Computed values

Q: What does r²SCAN give for an O atom (bonded to 3 In; 1.68 Å from the defect) at interstitial H (charge -1; as a hydroxyl; nearest metals Ga at 2.3 Å, In at 2.5 Å, In at 2.8 Å, In at 3.1 Å and In at 3.4 Å) in amorphous In-Ga mixed oxide with a molar In-to-Ga ratio of 1:1 (remark: such values missed their lab check; a learned potential made the glass; metals trap two of the electrons, and in HSE06 such forms are almost never as stable as charge +1; includes a lasting rearrangement of the glass)?
A: The NQCC C_Q for ¹⁷O is 3.26 MHz and the quadrupole asymmetry parameter η is 0.19.

Task: estimate the rev-vdW-DF2 result for the SiCl₂F₂* → SiCl₂F* + F* step on the Si-terminated PtSi(011) slab (axes b < a < c).
Answer: d_TS(Si-F), breaking bond 1.78 Å, imaginary frequency of the transition state (magnitude, rigid slab) 129 cm-1, net Bader charge of the adsorbate at the transition state -0.50 e and ZPE(TS) − ZPE(reactant state) -0.05 eV

Q: What does r²SCAN give for a Ga atom (bonded to 4 O; to 5 O without the defect; 2.36 Å from the defect) at an O vacancy (charge +2; the missing O was bonded to 1 In, 2 Ga and 1 Zn; nearest metals Ga at 2.4 Å, Zn at 2.5 Å, In at 2.5 Å, Ga at 2.8 Å and Ga at 3.6 Å) in amorphous In-Ga-Zn oxide (In:Ga:Zn = 1:2:1) (remark: such values missed their lab check; a learned potential made the glass)?
A: The ⁷¹Ga quadrupolar coupling constant C_Q is 14.6 MHz and the quadrupole asymmetry parameter η is 0.69.

Task: estimate the r²SCAN result for a selenium monovacancy in 2H-tungsten diselenide (2H polytype, at the measured lattice, charge 0, atom: Se with 3 W at 2.49 Å, 3.5 Å from the defect) (remark: the vacancy's electrons may be shared out unevenly).
Answer: ground-state partial charge on selenium from Bader analysis -0.53 e and defect-induced change in the Bader charge on selenium 0.01 e